compound, space group, method, remark, bulk over shear modulus, longitudinal sound speed [km/s], transverse sound speed [km/s], mean sound speed [km/s], Debye temperature [K], minimum lattice thermal conductivity [W/(m K)]
Ta3Cr8Ga, P3m1, DFT-r2SCAN, "metallic, and in good metals electrons carry most of the heat", 2.68, 5.85, 2.92, 3.28, 411, 1.2
NiSb3P6O24, #146, r²SCAN+U, -, 1.50, 6.03, 3.59, 3.97, 504, 1.3